Calculated properties

* SrLaAuSn (F-43m, #216): r2SCAN states at the Fermi level 0.042 per eV per atom
* Ba2Sn6Bi (P-3m1, #164): r2SCAN nearest neighbours (Sn–Sn) 3.08 Å, nearest neighbours (Sn–Bi) 3.26 Å, nearest neighbours (Ba–Sn) 3.70 Å
* Al2VCl8 (C2/c, #15): r²SCAN+U+rVV10 gap slope with pressure -19.3 meV/GPa, computed gap slope with log volume 0.22 eV, computed least direct gap slope with log volume 0.22 eV, log moment slope with log volume 0.00, hydrostatic bulk modulus 11.5 GPa
* MgIn2O4 (Imma, #74): r2SCAN bulk over shear modulus 2.66, longitudinal sound speed 6.24 km/s, transverse sound speed 3.12 km/s, mean sound speed 3.50 km/s, Debye temperature 449 K, minimum lattice thermal conductivity 1.3 W/(m K)
* MgCo2Al9 (P6/mmm): r2SCAN mean Bader charge (Mg) 1.21 e, mean Bader charge (Co) -5.03 e, mean Bader charge (Al) 0.98 e
* Na4PmTb3Te8 (R-3m, #166): r²SCAN+rVV10 (remark: 4f levels left out) energy above hull 1 meV/atom, density 5.72 g/cm³, formation energy with spin-orbit coupling -1.561 eV/atom
* MnCo2As (Fm-3m): r2SCAN nearest neighbours (Co–As) 2.48 Å, nearest neighbours (Mn–Co) 2.48 Å
* W2RhB2 (P4/mbm): r2SCAN field gradient Vzz (W) 16.9 ×10²¹ V/m², field gradient's asymmetry (W) 0.26, field gradient Vzz (Rh) -2.89 ×10²¹ V/m², field gradient's asymmetry (Rh) 0.00, field gradient Vzz (B) 0.06 ×10²¹ V/m², field gradient's asymmetry (B) 0.96
* CaFe2NpO6 (P1, #1): r²SCAN+U electron density of states mass 12 m_e, effective density of conduction states at 300 K 1.1e+21 per cm³, distance to the next conduction band of its spin 0.01 eV, distance to the conduction bottom of the other spin 0.18 eV, hole mass 9.9 m_e, hole density of states mass 9.9 m_e
* CaCuNiF6 (P42nm, #102): r²SCAN+U density 4.06 g/cm³
* Ba2La2Cu2Fe2O11 (P4mm): HSE06 computed gap of one spin 2.40 eV
* Sr2CuZn2 (C2/m, #12): r2SCAN states at the Fermi level 0.58 per eV per atom